Calculated properties

| Compound | Symmetry | Functional | Remark | E$_{form}$ [eV per atom] |
|---|---|---|---|---|
| monoclinic ordered Hf$_{0.5}$Zr$_{0.5}$SnS$_{4}$ | C2/m | rVV10 | - | -1.0 |
| monoclinic AsSeCl | C2/m | HSE06+D3(BJ) | - | -0.4 |
| monoclinic RbFrSe$_{4}$ | C2/m | AM05+SOC | doubtful: it includes the strain energy of another functional's geometry | -0.6 |
| trigonal Zn$_{2}$BeTe$_{3}$ | P3m1 | SevenNet-l3i5 (machine-learned potential) | - | -0.4 |
| trigonal Zn$_{4}$Mg$_{2}$S$_{5}$Te | P3 | HSE06 hybrid DFT | - | -1.1 |
| CuNiH3 | Pm-3m | DFT (PBEsol) | - | 0.1 |
| Ta2AgAl | I4/mmm | DFT (PBEsol) | - | 0.0 |
| PtPdAgMg | Pmmm | PET-OMAD-S (machine-learned potential) | - | -0.4 |
| rhombohedral TiW$_{4}$Ta$_{2}$ | R$\bar{3}$m | r²SCAN+SOC | - | 0.0 |
| hexagonal VRu$_{2}$Ta$_{2}$N$_{5}$ | P$\bar{6}$m2 | DFT (PBEsol) | - | -0.5 |
| CdIn2Se4 | I422 | optB88-vdW | - | -0.4 |
| monoclinic MgCu$_{2}$SiO$_{4}$ | C2/m | DFT (PBEsol) | - | -1.9 |
| tetragonal ordered Sr$_{0.8}$Ba$_{0.2}$O | I4/mmm | PBEsol+D3(BJ) | - | -3.1 |
| Zr2TaNb5O12 | P1 | DFT (PBEsol) | - | -2.7 |
| monoclinic GeS$_{2}$O$_{8}$ | C2/m | r²SCAN+D3(BJ) | - | -1.3 |
| tetragonal ordered Mg$_{0.75}$Zn$_{0.25}$Se | P4/mmm | SevenNet-l3i5 (machine-learned potential) | - | -1.0 |